According to hybrid DFT (HSE06), the (011) surface of Al<sub>2</sub>Ba<sub>3</sub>P<sub>4</sub> [No. 62] (Ba termination above AlP, from the bulk band edges) has an ionization energy of 3.97 eV.

According to hybrid DFT (HSE06), the (01-12) surface of KFe3(SeO4)2(OH)6 [R-3m] (ending in 2 O over 2 H, from the bulk band edges) has an ionization energy of 7.77 eV.